Computed values

1. Mn2RhSi (F-43m): r²SCAN Drude plasma frequency 3.15 eV, root-mean-square Fermi velocity 2.55 ×10⁵ m/s, ρ·λ 13.6 ×10⁻¹⁶ Ω m²
2. Pd-Ag-Au compound Pd₃Ag₄Au (Immm): r²SCAN Drude plasma frequency 6.14 eV, root-mean-square Fermi velocity 8.81 ×10⁵ m/s, ρ·λ 12.0 ×10⁻¹⁶ Ω m², smallest principal plasma frequency 5.92 eV, ω_p,max 6.35 eV, ρλ along the most favorable axis 10.5 ×10⁻¹⁶ Ω m²
3. Pd₃NiZrHf₂As₄ (Pm): r²SCAN Drude plasma frequency 0.99 eV, root-mean-square Fermi velocity 2.83 ×10⁵ m/s, ρ·λ 149 ×10⁻¹⁶ Ω m², smallest principal plasma frequency 0.74 eV, ω_p,max 1.16 eV, ρλ along the most favorable axis 99.6 ×10⁻¹⁶ Ω m²
4. lanthanum copper nitride La₄Cu₂N (I4/mmm): r²SCAN Drude plasma frequency 3.10 eV, root-mean-square Fermi velocity 3.34 ×10⁵ m/s, ρ·λ 19.2 ×10⁻¹⁶ Ω m², smallest principal plasma frequency 1.75 eV, ω_p,max 3.59 eV, ρλ along the most favorable axis 14.8 ×10⁻¹⁶ Ω m²